Simulation summary

NaLi$_{2}$AcBi$_{2}$ (space group P$\bar{3}$m1, #164), lattice parameters set to NaLi$_{2}$AcSb$_{2}$ values by B1WC -> calculated electronic band gap 0.8 eV
Mo3Pt5 (space group Pmm2) by DFT-HSE06 -> calculated electronic band gap 0.0 eV
RbSc5Te4Se4 (space group Cm) by DFT-HSE06 -> calculated electronic band gap 1.3 eV
Mg$_{2}$MnIBr$_{5}$ (space group Cm, #8), antiferromagnetic order between adjacent (110) planes by DFT-r2SCAN -> calculated electronic band gap 3.2 eV
SrAl$_{2}$P$_{2}$ (space group P6$_{3}$/mmc, #194) by r2SCAN+D3(BJ) -> calculated electronic band gap 0.3 eV
K$_{2}$CdSiTe$_{4}$ (space group I$\bar{4}$2m, #121), I$\bar{4}$2m ordering, 100% unlike pairs by DFT-r2SCAN -> calculated electronic band gap 1.4 eV
Ti$_{4}$Co$_{3}$IrSb$_{4}$ (space group P$\bar{4}$3m, #215) by GW (G0W0 from HSE06) -> calculated electronic band gap 1.4 eV
Nb7Ni (space group R-3m), on the lattice of Nb7Pt by DFT-HSE06 -> calculated electronic band gap 0.0 eV
IrCoRhAl$_{4}$ (space group Amm2, #38), -2% (001) biaxial strain by DFT-r2SCAN -> calculated electronic band gap 0.0 eV
NdAuIn$_{3}$ (space group I4mm, #107), lattice parameters set to NdCuIn$_{3}$ values by DFT-HSE06 -> calculated electronic band gap 0.0 eV
Ni$_{4}$Cu$_{5}$Sn$_{3}$ (space group P3m1, #156) by HSE03 -> calculated electronic band gap 0.0 eV
RbLi2BrCl2 (space group Immm), -0.8% [010] uniaxial strain by TASK -> calculated electronic band gap 8.2 eV
Ir$_{2}$AgCuAl$_{6}$ (space group P3m1, #156), lattice parameters set to Ni$_{2}$AgCuAl$_{6}$ values by rMS-RPBEl -> calculated electronic band gap 0.0 eV
C$_{4}$HN$_{5}$ (space group P2$_{1}$/c, #14) by evGW0@r2SCAN -> calculated electronic band gap 7.2 eV
Ba$_{2}$Bi$_{2}$O$_{5}$ (space group Ima2, #46), -1.5% (001) biaxial strain by DFT-HSE06 -> calculated electronic band gap 2.5 eV
CaIn2As2 (space group P63/mmc) by LAK -> calculated electronic band gap 0.6 eV
Cu$_{5}$Fe (space group Cmmm, #65) by HSE12s -> calculated electronic band gap 0.0 eV
Ta$_{2}$TiMo$_{5}$ (space group I4/mmm, #139) by r2SCAN+SOC -> calculated electronic band gap 0.0 eV
In$_{2}$Ga$_{4}$Te$_{5}$Se (space group Cm, #8), -1.5% (010) biaxial strain by HSE06+D3 -> calculated electronic band gap 1.5 eV
SnPt$_{3}$S$_{3}$Se$_{5}$ (space group Pm, #6), +2% (001) biaxial strain by r2SCAN+rVV10 -> calculated electronic band gap 0.2 eV
PbCdSe$_{2}$ (space group Pmc2$_{1}$, #26) by WC -> calculated electronic band gap 1.3 eV
CS2 (space group Pbcn), at 1 GPa by HSE06+D3 -> calculated electronic band gap 3.6 eV
Ba$_{2}$NiAl (space group R3m, #160), lattice parameters set to Ba$_{2}$PtAl values by r2SCAN+rVV10 -> calculated electronic band gap 0.0 eV
Co3Al2 (space group P4/mmm), +1.5% biaxial strain in the (001) plane by DFT-PBEsol -> calculated electronic band gap 0.0 eV